First-principles data

## Mg₉Sb₂Te₆ (P4̄2m, tetragonal), (102)-oriented surface
r2SCAN+rVV10 results
γ_surf: 0.52 J/m^2

## Ca7Ag24CuF48 (Cmm2), (001) surface
r2SCAN results
γ_surf: 0.50 J/m^2

## orthorhombic HfO₃Sr (Pnma, orthorhombic), (100)-oriented surface
r2SCAN+rVV10 results
γ_surf: 1.65 J/m^2

## Nb₄S₄Ta (I4/m, tetragonal), (130)-oriented surface
PBEsol results
γ_surf: 1.29 J/m^2

## BaMnO₈P₂ (C2/m, monoclinic), (101)-oriented surface
r2SCAN+U results
γ_surf: 0.83 J/m^2

## Cu₄PbPt₈ (I4/mmm, tetragonal), (100)-oriented surface
r2SCAN results
γ_surf: 1.30 J/m^2

## BaGeSi₃Sr (Pnma, orthorhombic), (210)-oriented surface
r2SCAN results
γ_surf: 0.52 J/m^2

## CaNi4B4 (P42/n), (310) surface, no spin
r2SCAN results
γ_surf: 1.56 J/m^2

## BeSe (P6₃mc, hexagonal), (112̄0)-oriented surface
r2SCAN+rVV10 results
γ_surf: 0.65 J/m^2

## HfOs₄Sc₂W (R3̄m, rhombohedral), (011̄5)-oriented surface
r2SCAN results
γ_surf: 2.85 J/m^2

## NbSi₂Ta₃ (Cmmm, orthorhombic), (110)-oriented surface
PBEsol results
γ_surf: 2.70 J/m^2

## LaNbO4 (C2/c), (011) surface
r2SCAN+rVV10 results
γ_surf: 1.14 J/m^2

## BeCo₂W (Fm3̄m, cubic), (110)-oriented surface
r2SCAN results
γ_surf: 3.04 J/m^2

## β-Li2TiO3 (C2/c), (101) surface
r2SCAN results
γ_surf: 0.87 J/m^2

## As₈Pd₉ (Fm3̄m, cubic), (210)-oriented surface
r2SCAN+rVV10 results
γ_surf: 1.04 J/m^2

## AlCo₈Fe₇ (Pm3̄m, cubic), (211)-oriented surface
r2SCAN results
γ_surf: 2.93 J/m^2

## ThGe (P63/mmc), (10-12) surface
r2SCAN results
remark: perhaps lowered by a distortion
γ_surf: 1.59 J/m^2

## I₂Y (P3̄m1, trigonal), (011̄3)-oriented surface
r2SCAN+rVV10 results
γ_surf: 0.27 J/m^2

## Ge₃NbZr₄ (I4/mcm, tetragonal), (101)-oriented surface
r2SCAN results
γ_surf: 1.85 J/m^2

## HfN₅Y₄ (I4, tetragonal), (001)-oriented surface
r2SCAN results
γ_surf: 1.18 J/m^2

## NbS (P4/nmm, tetragonal), (112)-oriented surface
r2SCAN+rVV10 results
remark: perhaps lowered by a distortion
γ_surf: 0.68 J/m^2

## Cu₂NbNi₂ (Cmcm, orthorhombic), (151)-oriented surface, nonmagnetic calculation
r2SCAN results
γ_surf: 1.97 J/m^2

## FeMn₂Rh₃Sb₂ (P4̄m2, tetragonal), (100)-oriented surface
r2SCAN results
γ_surf: 1.27 J/m^2

## TlInS2-II (R-3m), (0001) surface
r2SCAN+rVV10 results
γ_surf: 0.33 J/m^2

## Si₂ThY (Cmcm, orthorhombic), (021)-oriented surface
r2SCAN results
γ_surf: 1.18 J/m^2

## TaMoN2 (P63/mmc), (10-10) surface
r2SCAN results
γ_surf: 2.59 J/m^2

## BCTa₂ (Cmcm, orthorhombic), (101)-oriented surface
PBEsol results
γ_surf: 2.57 J/m^2

## Li₄MgSi₂ (R3̄m, rhombohedral), (0001)-oriented surface
r2SCAN+rVV10 results
γ_surf: 0.17 J/m^2

## GeSiY₂ (P2₁/m, monoclinic), (210)-oriented surface
r2SCAN results
γ_surf: 1.09 J/m^2

## Ba₂MgSe₃ (Pnma, orthorhombic), (210)-oriented surface
r2SCAN+rVV10 results
γ_surf: 0.58 J/m^2

## LaS₄Y₂ (Cmcm, orthorhombic), (001)-oriented surface
r2SCAN results
γ_surf: 0.71 J/m^2

## Ca₂N₆Ta₃ (P6₃/mcm, hexagonal), (112̄3)-oriented surface
r2SCAN results
γ_surf: 0.26 J/m^2